{"compound": "Au(111) on Si3Ge(112) [diamond structure (110)]", "method": "r2SCAN+rVV10", "shortest distance across [Å]": 2.36, "interface dipole [eV]": 0.233}
{"compound": "TaO2(100) on LaBO3(100), coincidence cell 3", "method": "r2SCAN+rVV10", "shortest distance across [Å]": 2.06, "interface dipole [eV]": 2.29}